First-principles data

## Cu3FeO3 (copper iron oxide) [Amm2, No. 38]
r²SCAN+U results
rigidity modulus: 30 GPa
Young's modulus: 83 GPa

## Heusler Fe2VGe
DFT-PBEsol results
rigidity modulus: 97 GPa
Young's modulus: 256 GPa

## Sc-Co-Pd-Sn compound Sc3Co2Pd4Sn3 [I4/mmm, No. 139]
DFT (LDA) results
rigidity modulus: 53 GPa
Young's modulus: 142 GPa

## La-Cu-Ga-Al compound La2CuGaAl6 [P4mm, No. 99]
DFT-r2SCAN results
rigidity modulus: 54 GPa
Young's modulus: 131 GPa

## K4Mg2OsNbO6F6 [I4/mmm, No. 139]
r²SCAN+rVV10 results
rigidity modulus: 79 GPa
Young's modulus: 195 GPa

## Cs2U2O7 [C2/m]
r²SCAN+U results
rigidity modulus: 22 GPa
Young's modulus: 57 GPa

## LaAlO3 (lanthanum aluminum oxide) [R-3, No. 148]
DFT-r2SCAN results
rigidity modulus: 48 GPa
Young's modulus: 130 GPa

## γ-LaB3O6, NM calculation
DFT-r2SCAN results
rigidity modulus: 110 GPa
Young's modulus: 268 GPa

## Rb2ThIrO6 (rubidium thorium iridium oxide) [R3, No. 146]
DFT-r2SCAN results
rigidity modulus: 22 GPa
Young's modulus: 59 GPa

## Ti7V17O56 (titanium vanadium oxide) [P-1, No. 2]
r²SCAN+U results
rigidity modulus: 37 GPa
Young's modulus: 69 GPa

## Ni3MoO6 (nickel molybdenum oxide) [R3, No. 146]
DFT-r2SCAN results
rigidity modulus: 72 GPa
Young's modulus: 190 GPa

## KNiO2 [C2/m]
r²SCAN+U results
rigidity modulus: 20 GPa
Young's modulus: 51 GPa

## chalcopyrite-type ZnSnSb2
r²SCAN+rVV10 results
rigidity modulus: 27 GPa
Young's modulus: 69 GPa

## In3As5F12 [Cc]
r²SCAN+rVV10 results
rigidity modulus: 22 GPa
Young's modulus: 58 GPa

## Mn-Fe compound Mn6Fe [I4/mmm, No. 139]
DFT-r2SCAN results
rigidity modulus: 52 GPa
Young's modulus: 129 GPa

## LaPtAu [P-62m]
DFT-r2SCAN results
rigidity modulus: 28 GPa
Young's modulus: 76 GPa

## Na3AgCd2Bi2O [Immm, No. 71]
DFT-r2SCAN results
rigidity modulus: 18 GPa
Young's modulus: 46 GPa

## Li3Nb3Mo4B20 (lithium niobium molybdenum boride) [Immm, No. 71]
DFT-r2SCAN results
rigidity modulus: 231 GPa
Young's modulus: 536 GPa

## BeB10CAs2 [Cm, No. 8]
r²SCAN+rVV10 results
rigidity modulus: 170 GPa
Young's modulus: 390 GPa

## ScNi2 [Fd-3m]
DFT-r2SCAN results
rigidity modulus: 68 GPa
Young's modulus: 178 GPa

## Fe4CoNiPd2Al8 [P4/mmm, No. 123]
r²SCAN+rVV10 results
rigidity modulus: 97 GPa
Young's modulus: 240 GPa

## Mg17Ni8Al8SiO17 [P4/mmm, No. 123]
DFT-r2SCAN results
rigidity modulus: 113 GPa
Young's modulus: 276 GPa

## Mn-Fe-Al compound MnFeAl10 [P312, No. 149]
DFT-r2SCAN results
rigidity modulus: 62 GPa
Young's modulus: 152 GPa

## W7Se10S12 [P1, No. 1]
r²SCAN+rVV10 results
rigidity modulus: 17 GPa
Young's modulus: 43 GPa

## KHf2V3O12 (potassium hafnium vanadium oxide) [R-3c, No. 167]
r²SCAN+rVV10 results
rigidity modulus: 35 GPa
Young's modulus: 94 GPa

## Mn-Fe-Ir compound Mn3FeIr2 [P1, No. 1]
DFT-r2SCAN results
rigidity modulus: 95 GPa
Young's modulus: 237 GPa

## Ba3La2V5O15 (barium lanthanum vanadium oxide) [P4/mmm, No. 123]
DFT-r2SCAN results
rigidity modulus: 99 GPa
Young's modulus: 248 GPa

## Y2Zr5O13 (yttrium zirconium oxide) [P1, No. 1]
DFT-r2SCAN results
rigidity modulus: 96 GPa
Young's modulus: 250 GPa

## Cs2NiO3 (cesium nickel oxide) [Cmcm, No. 63]
DFT-r2SCAN results
rigidity modulus: 19 GPa
Young's modulus: 50 GPa

## K2VMnH6 (potassium vanadium manganese hydride) [Fm-3m, No. 225]
DFT-r2SCAN results
rigidity modulus: 38 GPa
Young's modulus: 89 GPa

## BeIn2O4 (beryllium indium oxide) [I4/mmm, No. 139], NM calculation
DFT-r2SCAN results
rigidity modulus: 78.2 GPa
Young's modulus: 208 GPa

## Th3AuAsSe [Imm2, No. 44]
r²SCAN+rVV10 results
rigidity modulus: 41 GPa
Young's modulus: 109 GPa